DFT results

Ga2 Mg1 P4 Si1 (I4̄2m) | r²SCAN+rVV10 | density ρ: 3.21 g/cm³ | decomposition energy ΔEd (compound minus competing phases): 18 meV/atom | cohesion energy: 3.86 eV atom⁻¹
LaTe3S (P4/nmm) | r²SCAN+rVV10 | density ρ: 6.14 g/cm³ | cohesion energy: 4.13 eV atom⁻¹ | N(EF): 0.273 per eV per atom
Ti₃InC₂ MAX phase | r2SCAN | density ρ: 5.84 g/cm³ | decomposition energy ΔEd (compound minus competing phases): -16 meV/atom | cohesion energy: 6.17 eV atom⁻¹ | N(EF): 0.27 per eV per atom
Ti6Sb2O (P-3m1) | r2SCAN | density ρ: 6.35 g/cm³ | cohesion energy: 4.98 eV atom⁻¹ | N(EF): 0.837 per eV per atom